DFT results

Q: What does PBE give for Mn2Pt2GaBi (space group R3m) (spins ferromagnetic)?
A: The total magnetic moment per atom is 1.27 μB per atom.

Task: estimate the revTPSS result for TlFeO3 (space group R-3c) (-3% biaxial strain in the (10-10) plane).
Answer: total magnetic moment per atom 0.59 μB per atom

Q: What does PBEsol give for orthorhombic MnVS$_{4}$ (space group No. 65)?
A: The total magnetic moment per atom is 0.29 μB per atom.

Q: What does r²SCAN+rVV10 give for pyrophanite (MnTiO$_{3}$)?
A: The total magnetic moment per atom is 0.00 μB per atom.

Q: What does PBE give for hexagonal perovskite RbNiCl$_{3}$ (-2.25% biaxial strain in the (0001) plane, other dimensions held)?
A: The total magnetic moment per atom is 0.40 μB per atom.

Q: What does PBEsol give for alpha-quartz-type FePO4 (space group P3121) (-1.5% biaxial strain in the (11-20) plane, other dimensions held) (remark: not the ground state)?
A: The total magnetic moment per atom is 0.83 μB per atom.

Q: What does PBE+D3(BJ) give for hexagonal VSSe (space group No. 186) (on the lattice of MoSSe)?
A: The total magnetic moment per atom is 0.27 μB per atom.

Q: What does r2SCAN give for RbNiGaF6 (space group Imma)?
A: The total magnetic moment per atom is 0.00 μB per atom.